DFT results

r2SCAN+rVV10 predicts that a surface O atom (bonded to Si, and to V of the adsorbate; 0.4 Å below the adsorbate-free surface's top heavy atom) beside the adsorbed product of the step O-VO(OiPr)2* + H2O → O-VO(OH)(OiPr)* + iPrOH (earlier: VO(OiPr)3 binds at O-H and loses OiPr as iPrOH) on (101) surface of α-cristobalite SiO2 with a single-silanol density of 4.9 nm⁻² (adsorbate coverage of 0.61 per nm²) (remark: the product may have lower forms) has a bond length O-Si of 1.62 Å and a bond length O-V (to the adsorbate) of 1.78 Å.